Calculated properties

compound, space group, system, method, remark, largest on-site spin moment [Bohr magnetons]
RuTaO4, I41md, -, AM05, doubtful: the smearing may have much effect on the result, 0.124
TiWS2Te2, P-6m2, -, HLE17, -, 0.204
NaFePb₂O₆, R3, -, r2SCAN, -, 2.272
OsHBr₆, C2/m, under 4 GPa, LDA, -, 0.878